Simulation summary

According to Boltzmann equation in r²SCAN, olivine-type magnesium thioaluminate has a share of the lattice thermal conductivity that is tunnelling between modes at 300 K by the Boltzmann equation in r2SCAN of 8.00 %, a ratio of the best direction's lattice thermal conductivity to the worst's at 300 K by the Boltzmann equation in r2SCAN of 2.06, a lattice thermal conductivity in its worst direction at 300 K by the Boltzmann equation in r2SCAN of 3.54 W/(m K), a mean width of the phonons, as a share of their frequency, at 300 K by the Boltzmann equation in r2SCAN of 1.40 %, a mean lattice thermal conductivity at 300 K by the Boltzmann equation in r2SCAN of 5.41 W/(m K) and a mean lattice thermal conductivity in r2SCAN at 300 K in grains of 20 nm of 2.48 W/(m K). According to Boltzmann equation in r²SCAN+rVV10, Ag₂AlInSe₄ in I4̄ has a share of the lattice thermal conductivity that is tunnelling between modes at 300 K by the Boltzmann equation in r2SCAN of 23.78 %, a ratio of the best direction's lattice thermal conductivity to the worst's at 300 K by the Boltzmann equation in r2SCAN of 1.23, a lattice thermal conductivity in its worst direction at 300 K by the Boltzmann equation in r2SCAN of 0.44 W/(m K), a mean width of the phonons, as a share of their frequency, at 300 K by the Boltzmann equation in r2SCAN of 6.05 % and a mean lattice thermal conductivity in r2SCAN with dispersion forces at 300 K of 0.505 W/(m K). At the Boltzmann equation in r²SCAN+rVV10 level, MgCd2Se3 in Imm2 shows a share of the lattice thermal conductivity that is tunnelling between modes at 300 K by the Boltzmann equation in r2SCAN of 1.63 %, a ratio of the best direction's lattice thermal conductivity to the worst's at 300 K by the Boltzmann equation in r2SCAN of 1.35, a lattice thermal conductivity in its worst direction at 300 K by the Boltzmann equation in r2SCAN of 4.18 W/(m K), a mean width of the phonons, as a share of their frequency, in r2SCAN with dispersion forces at 300 K of 1.8 % and a mean lattice thermal conductivity at 300 K by the Boltzmann equation in r2SCAN of 4.94 W/(m K). According to Boltzmann equation in r²SCAN, Y2WO6 in P2/c has a share of the lattice thermal conductivity that is tunnelling between modes at 300 K by the Boltzmann equation in r2SCAN of 11.27 %, a ratio of the best direction's lattice thermal conductivity to the worst's at 300 K by the Boltzmann equation in r2SCAN of 1.39, a lattice thermal conductivity in its worst direction at 300 K by the Boltzmann equation in r2SCAN of 4.10 W/(m K), a mean width of the phonons, as a share of their frequency, at 300 K by the Boltzmann equation in r2SCAN of 1.93 % and a mean lattice thermal conductivity in r2SCAN at 300 K of 4.73 W/(m K). According to Boltzmann equation in r²SCAN+rVV10, As₂Ba₂Ca in Ibam has a share of the lattice thermal conductivity that is tunnelling between modes at 300 K by the Boltzmann equation in r2SCAN of 9.30 %, a ratio of the lattice thermal conductivity in r2SCAN with dispersion forces at 300 K in the best direction to that in the worst of 1.5, a lattice thermal conductivity in r2SCAN with dispersion forces at 300 K in the worst direction of 1.11 W/(m K), a mean width of the phonons, as a share of their frequency, in r2SCAN with dispersion forces at 300 K of 2.8 % and a mean lattice thermal conductivity at 300 K by the Boltzmann equation in r2SCAN of 1.40 W/(m K). According to Boltzmann equation in r²SCAN, spinel magnesium cobaltite has a share of the lattice thermal conductivity that is tunnelling between modes at 300 K by the Boltzmann equation in r2SCAN of 1.68 %, a ratio of the best direction's lattice thermal conductivity to the worst's at 300 K by the Boltzmann equation in r2SCAN of 1.00, a lattice thermal conductivity in its worst direction at 300 K by the Boltzmann equation in r2SCAN of 63.96 W/(m K), a mean width of the phonons, as a share of their frequency, at 300 K by the Boltzmann equation in r2SCAN of 0.39 % and a mean lattice thermal conductivity in r2SCAN at 300 K of 63.96 W/(m K). At the Boltzmann equation in r²SCAN level, Cu2MgSiTeSe3 in Cm shows a share of the lattice thermal conductivity that is tunnelling between modes at 300 K by the Boltzmann equation in r2SCAN of 2.31 %, a ratio of the best direction's lattice thermal conductivity to the worst's at 300 K by the Boltzmann equation in r2SCAN of 1.17, a lattice thermal conductivity in its worst direction at 300 K by the Boltzmann equation in r2SCAN of 4.08 W/(m K), a mean width of the phonons, as a share of their frequency, at 300 K by the Boltzmann equation in r2SCAN of 2.20 % and a mean lattice thermal conductivity at 300 K by the Boltzmann equation in r2SCAN of 4.37 W/(m K). According to Boltzmann equation in r²SCAN, Zn3MoN4 in Pmn21 has a share of the lattice thermal conductivity that is tunnelling between modes at 300 K by the Boltzmann equation in r2SCAN of 1.00 %, a ratio of the best direction's lattice thermal conductivity to the worst's at 300 K by the Boltzmann equation in r2SCAN of 1.22, a lattice thermal conductivity in its worst direction at 300 K by the Boltzmann equation in r2SCAN of 28.82 W/(m K), a mean width of the phonons, as a share of their frequency, at 300 K by the Boltzmann equation in r2SCAN of 1.10 %, a mean lattice thermal conductivity at 300 K by the Boltzmann equation in r2SCAN of 31.43 W/(m K) and a mean lattice thermal conductivity in r2SCAN at 300 K in grains of 20 nm of 5.5 W/(m K).